Computed values

Task: estimate the PBEsol result for Fe13 Si2 [C2/m].
Answer: E$_{form}$ -0.20 eV per atom

Task: estimate the PBEsol result for Ag2 Cl3 Cs1 [Cmcm].
Answer: E$_{form}$ -0.98 eV per atom

Q: What does revTPSS give for O1 S5 W2 [C2/m] (remark: doubtful: it includes the strain energy of another functional's geometry)?
A: The E$_{form}$ is -0.31 eV per atom.

Q: What does LDA give for Ag1 Cl6 Cs2 Cu1 [I4/mmm] (remark: doubtful: it includes the strain energy of another functional's geometry)?
A: The E$_{form}$ is -1.32 eV per atom.

Q: What does MACE-MPA-0+D3(BJ) (machine-learned potential) give for Na2 S4 Sb1 Sc1 [P2/m]?
A: The E$_{form}$ is -1.34 eV per atom.

Q: What does PBEsol give for N1 Ni1 Si1 Y1 [P4/nmm]?
A: The E$_{form}$ is -1.23 eV per atom.

Q: What does HSE06 give for Ag3 Al2 Ga1 S6 [P31m]?
A: The E$_{form}$ is -0.70 eV per atom.

Q: What does HSE06 give for Ir1 O6 Sr3 [C2/m] (remark: doubtful: two programs disagree under PBEsol)?
A: The E$_{form}$ is -2.07 eV per atom.

Q: What does r²SCAN give for Ba3 Se3 Sr1 Te1 [Pmmm]?
A: The E$_{form}$ is -2.28 eV per atom.

Q: What does r²SCAN give for monoclinic Ba$_2$BiSbO$_6$?
A: The E$_{form}$ is -2.24 eV per atom.

Task: estimate the PET-OMAD-S (machine-learned potential) result for Nb8 Pd1 [Fmmm].
Answer: E$_{form}$ -0.03 eV per atom

Task: estimate the r²SCAN result for Ge1 O8 Pt2 Sn1 [Immm].
Answer: E$_{form}$ -1.19 eV per atom

Q: What does r²SCAN give for a 2D slab of Ge1 I6 Mn2 [P-31m] (1 layer) (remark: not the ground state; doubtful: it includes the strain energy of another functional's geometry)?
A: The E$_{form}$ is -0.81 eV per atom.

Q: What does PBEsol give for Ge3 Mg2 O8 [P6$_3$mc]?
A: The E$_{form}$ is -2.07 eV per atom.

Task: estimate the r²SCAN result for Co3Ni2Al5 [P4/mmm].
Answer: E$_{form}$ -0.59 eV per atom

Q: What does LDA give for In3 Mg12 Pd1 [P4/mmm] (remark: doubtful: it includes the strain energy of another functional's geometry)?
A: The E$_{form}$ is -0.16 eV per atom.